Calculated properties

Compound & Space group & System & Theory & Remark & Result \\
\hline
trigonal InSiSe$_{3}$ & P$\bar{3}$1m & selenium vacancy migration, ion charge: -2, path: the easiest & HSE06 on a learned potential's paths & - & activation energy for migration 1.83 eV \\
SiC & - & interstitial nickel diffusion, 4H, net charge 0 & RPA+ on r2SCAN's orbitals & this method missed its lab check & migration barrier in the (0 0 1) plane 1.86 eV \\
monoclinic Ga$_{2}$O$_{3}$ & C2/m & chlorine–vacancy pair moving on the oxygen sublattice, β-phase, singly positive & HSE06 hybrid DFT & - & [0 1 0] migration barrier 3.94 eV; highest transition state energy for dopant hopping 3.25 eV \\
ZnSe & - & interstitial phosphorus diffusion, zinc-blende, singly positive & r2SCAN meta-GGA & this method missed its lab check & migration barrier in all three dimensions 0.73 eV \\
BAs & - & germanium–vacancy pair moving on the boron sublattice, zinc-blende, doubly negative & RPA+ on HSE06's orbitals & HSE06's own value at that k-point differs by 0.41 eV from that with the cell's usual sampling, so the defect's levels disperse or its state differs; this method missed its lab check & migration barrier in all three dimensions 3.81 eV \\
Al$_{2}$O$_{3}$ & - & interstitial copper diffusion, corundum, singly positive & r2SCAN meta-GGA & this method missed its lab check & migration barrier in the (0 0 1) plane 1.88 eV \\
ZnTe & - & interstitial arsenic diffusion, zinc-blende, singly positive & RPA+ on r2SCAN's orbitals & r2SCAN's gap at that k-point is only 0.30 eV in one structure, and the RPA is unsure at small gaps; this method missed its lab check & migration barrier in all three dimensions 0.81 eV \\
monoclinic HfZrO$_{4}$ & Pc & interstitial tungsten diffusion, ordered ferroelectric, net charge +6 & r2SCAN meta-GGA & r2SCAN's barrier changed by -1.08 eV from the smaller supercell to the larger, so it may not be converged in the cell's size; In r2SCAN a form with the displaced host atom further from the guest, or the host further rearranged, lies up to 0.8 eV below the lowest compact form; The r2SCAN search in 96 sites also met a path whose top is at only about 2.0 eV & [0 0 1] migration barrier 2.64 eV; upper bound to the energy barrier for 2D migration in the (0 1 0) plane 2.77 eV; upper bound on the 3D migration barrier 4.34 eV \\